First-principles data

We ran DFT (r2SCAN) on In5Si2 (R-3m, No. 166) and found that its V/N is 26.1 A^3/atom. When LiMo2O4 (Imma) is calculated with r2SCAN+U, the energy by which the lowest altermagnetic ordering is favored over its best non-AM competitor is 0.0 meV per magnetic atom.